First-principles data

rev-vdW-DF2 on r2SCAN+rVV10 geometries run on glassy GeO2, reaction Ge-O + CH3OH → Ge-OCH3 + H-O of one molecule with one Ge-O bond, one typical bond, r = 1.74 Å, θ(Ge–O–Ge) = 126°, nearest neighbors of attacked Ge: 4 O, of leaving O: 2 Ge (remark: barely checked against measurements; a learned potential made the glass; other bonds change too; probably about 0.2 eV too low, to judge by coupled cluster on molecules; the highest of 2 saddles; includes the molecule's move from another atom, where it may react more easily) finished: activation energy relative to the molecule's lowest-energy state next to the bond = 1.37 eV
HSE06 on r2SCAN geometries run on amorphous ternary oxide containing indium and gallium in a mole ratio of 1 to 5, Ga atom (bonded to 5 O at 1.88 to 2.05 Å), quenched structure 8, no defects (remark: such values missed their lab check; a learned potential made the glass; the sign means little, as η is near 1) finished: ⁷¹Ga C_Q = 7.8 MHz
DFT-PBEsol run on bromellite (BeO), diffusion of the F_O-V_O complex, path: the lowest for long-range travel within one plane, charge +1 (remark: not checked against measurements) finished: E_mig = 4.34 eV
DFT (r2SCAN) run on amorphous In-Ga-Zn oxide (In:Ga:Zn = 2:1:3), In atom (bonded to 5 O; 2.80 Å from the defect) at an O vacancy holding two H (charge 0; as two H on metals; the missing O was bonded to 4 In; nearest metals In at 2.2 Å, In at 2.3 Å, In at 2.4 Å, In at 2.8 Å and Zn at 3.0 Å) (remark: such values missed their lab check, which had only other elements; a learned potential made the glass; the sign means little, as η is near 1) finished: ¹¹⁵In nuclear quadrupole coupling constant (C_Q) = -347 MHz, electric field gradient asymmetry parameter = 0.91
r2SCAN+rVV10 with PBEsol's Born charges and ε∞ run on RP-phase Sr4Ti3O10 with 2 Ba_Sr per 2 f.u., lowest arrangement found, stress-free, space group Cm, the ideal Ruddlesden-Popper cell's axes a ≤ b, single domain at 0 K and fixed strain (remark: this method missed its lab check; a very soft mode makes the permittivity uncertain along one axis; functionals disagree over twofold along one direction; functionals disagree on whether it's polar; the cell is polar, so this may be a frozen ferroelectric's response) finished: lowest principal static k-value = 42.4, second-largest eigenvalue of the total (electronic + ionic) dielectric tensor = 710, max. principal static k-value = 900
HSE06 on r2SCAN geometries run on indium interstitial in amorphous La2O3, charge state 0, averaged over the lowest-energy site in each cell (remark: not checked against measurements; a learned potential made the glass; the glass settled further in some cells; charge or spin leaves the guest in some cells; this method may prefer other sites) finished: solution energy referenced to the isolated In atom = -1.37 eV
hybrid DFT (HSE06) run on 2H-WSe2 (P63/mmc), Sc on W's site, with the pure elements as reservoirs (remark: a hybrid suits this metal reservoir poorly; not checked against measurements) finished: E_f(q = -1, E_F = E_VBM) = -0.09 eV
G0W0@ωB97X-D3(BJ)//ωB97X-D3(BJ) run on gaseous ZnH(NEt2), name: (diethylamido)hydridozinc finished: binding energy of occupied level 1 counted down from the HOMO, degenerate levels counted once = 7.8 eV
HISS run on an O vacancy with added F near the interface of orthorhombic Hf0.5Zr0.5O2(100) on amorphous Al2O3, 0.7 Å into the amorphous Al2O3 from interface 1 (remark: one site in one model; a lower structure may be missing; not checked against measurements) finished: binding energy (positive if bound) relative to a free F atom (Fermi level at the VBM of orthorhombic Hf0.5Zr0.5O2) = 1.94 eV, binding energy (positive if bound) relative to a free F atom (Fermi level at mid-gap of orthorhombic Hf0.5Zr0.5O2) = 5.17 eV
RPBE run on substitutional Ti on the Ni site at the NiAl(110)/Ru(0001) coincidence interface, area per solute 0.93 nm², surface cell ratio 8:15, relative rotation 30°, residual Ru strain -0.2% / -2.2% (remark: the same calculation in r2SCAN missed its lab check; an idealized interface, with no sites tried inside the Ru; the conductor would break within itself first) finished: Δ(2γ_int) per solute atom in the Rice-Wang model, solute on the NiAl fracture surface (negative = embrittling) = 0.96 eV
rev-vdW-DF2 run on conversion of surface-bound SiH(CH3)3 to surface-bound Si(CH3)3 and one H adatom on Mo(110) with acac preadsorbed at an areal density of 2.3 nm⁻², 1.75 nm² cell, acac: acetylacetonate (remark: this method missed its lab check on clean surfaces' barriers; the layer has a lower arrangement that the search missed; the clean surface's value is doubtful; the clean surface's cell may differ in width) finished: transition-state destabilisation relative to the clean surface, both energies referenced to the gas (positive = less stable) = 0.36 eV
HSE06 on r2SCAN geometries run on an extra Sb atom in amorphous AlN, charge +2, Fermi level at mid-gap, mean over cells' lowest sites (remark: not checked against measurements; a learned potential made the glass; the glass settled further in some cells) finished: solution energy referenced to the isolated Sb atom = 0.56 eV
transition-state theory with Eckart tunneling on PW6B95-D3(BJ)//ωB97X-D3(BJ) run on gas-phase abstraction Pt(MeCp)(CH3)3 + Br → Pt(cyclo[C(CH2)CHCHCHCH])(CH3)3 + HBr (remark: not checked against measurements) finished: log₁₀ of the rate coefficient in cm³ molecule⁻¹ s⁻¹ at 100 °C in the high-pressure limit = -12.7, log₁₀ of the rate coefficient in cm³ molecule⁻¹ s⁻¹ at 200 °C in the high-pressure limit = -12.7, log₁₀ of the rate coefficient in cm³ molecule⁻¹ s⁻¹ at 300 °C in the high-pressure limit = -12.6, log₁₀ of the rate coefficient in cm³ molecule⁻¹ s⁻¹ at 400 °C in the high-pressure limit = -12.5
r2SCAN+rVV10//rev-vdW-DF2 run on the reaction CH3CH2OH* → CH3CHOH* + H* on Ru(0001) precovered with 3.1 Me-amd per nm², 1.59 nm² cell, Me-amd: N,N'-dimethylacetamidinate (remark: the same calculation in rev-vdW-DF2 missed its lab check on clean surfaces' barriers) finished: E_a from the adsorbed reactant = 1.00 eV, reverse E_a relative to isolated adsorbed products = 0.77 eV, apparent activation energy relative to the gas-phase reactant = 0.41 eV
ωB97M-V//ωB97X-D3(BJ) run on gas-phase Mn(SiH3)(CO)5 fragmentation yielding Mn(CO)5 and SiH3 (remark: not checked against measurements) finished: D_0 = 2.69 eV
PBEsol ΔSCF on r2SCAN+rVV10 geometries run on O-covered W(110) (0.50 ML, threefold sites, 2×1), C atom (in C3H9Si; bonded to 3 H and Si; one of 3 alike) of the adsorbed product of the step SiMe3(NMe2) → SiMe3* + NMe2*, adsorption density 0.88 nm⁻² (remark: its lab check passed, but had no case like this; the product may have lower forms; the hole is probably overscreened in this small cell) finished: E_B(C 1s) (E_F = 0, calibrated to one experimental line) = 284.42 eV
PBEsol on HSE06 geometries run on monoclinic HfO2 (P21/c, #14), complex of magnesium substituting for hafnium and scandium substituting for hafnium, charge 0, spin 1/2, about C1 symmetry, nucleus: Hf with 7 O at 2.03 to 2.30 Å, 2.3 Å from the atom with the most spin (remark: the isotropic part lacks core polarization) finished: ¹⁷⁷Hf isotropic hyperfine parameter a_iso = -4.77 MHz, ¹⁷⁷Hf dipolar HFC A_dip (A∥ = A_iso + 2A_dip) = 0.77 MHz
ωB97M-V/SMD//B3LYP-D4 run on second intermediate in the aqueous cleavage of the Si-O bond of Si(CH2Cl)(CH3)2-OSiH3 (a cluster model of a silylated oxide or low-k film) by water, 3 further explicit waters, in pure water, associative path; at this point: adduct finished: Si-O WBO (bond to leaving group) = 0.41, partial charge on the central Si from IAO population analysis = 1.54 e, IAO charge on the leaving O = -1.01 e
RPBE on rescaled r2SCAN geometries run on Ir (Fm-3m, #225), (111) cleavage through a layer of substitutional Au on Ir sites, gold sheet concentration 3.91/nm², equivalent to 1 in every 4 primitive planar cells, neutral supercell, split at an interlayer distance of 2.22 Å (remark: not checked against measurements) finished: ideal work of separation to form two relaxed surfaces = 3.29 J/m²
RPBE on r2SCAN geometries run on IrO2 (P42/mnm), Co on Ir's site finished: Co magnetic moment = 2.47 Bohr magnetons
hybrid DFT (HSE06) run on diamond (C), complex of beryllium on a lattice site and magnesium on a lattice site, charge 0, spin 1, about C3v symmetry, nucleus: Mg with 1 Be at 1.90 Å and 6 C at 2.00 to 2.18 Å, part of the defect, 2.0 Å from the atom with the most spin finished: ²⁵Mg NQCC = -17.4 MHz, asymmetry parameter η = 0.00, site spin magnetisation (Voronoi-cell integration) = 0.095 electrons, s contribution to the site's PAW-sphere spin magnetisation = -0.010 electrons, l = 1 component of the spin population in the atom's PAW sphere = 0.034 electrons, N_d↑ − N_d↓ in the atom's PAW sphere = 0.036 electrons
harmonic transition-state theory on rev-vdW-DF2 run on MoCl4* + SiCl3* → MoCl3* + SiCl4* on Mo5Si3(110) (Si termination) (remark: this method missed its lab check on barriers; close to its periodic image, so may depend on the cell's size; the barrier may be far too high, as the path may not begin at the reactant's lowest pose; the path's real top is probably higher; only an estimate, as no saddle converged) finished: log10 of the backward rate constant in site⁻¹ s⁻¹ at 300 °C and unit coverages = -2.2
r2SCAN+rVV10 run on glassy Hf2Si2O5N2, reaction Si-N + H2 → Si-H + H-N of one molecule with one Si-N bond, at one 1.78 Å bond picked for a low product, with the attacked Si bonded to 3 O and 1 N, and the leaving N to 3 Si at angles of 116° and 120° to the bond, at the transition state (remark: a learned potential made the glass) finished: Bader charge on the attacked Si atom = 3.16 e, Bader charge q(N) of the leaving atom = -2.14 e, Bader charge on the attacking H atom of the molecule = -0.48 e, Bader charge of the transferred hydrogen = 0.35 e
rev-vdW-DF2//r2SCAN+rVV10 run on β-ZrF4(100) with one added ZrF4 unit, reaction Zr(OCH3)2* + 2 F* → ZrF2(OCH3)2(g) at the added Zr atom (originally bonded to 6 F), 1.54 nm² cell (remark: not checked against measurements) finished: energy to desorb the etch product = 1.98 eV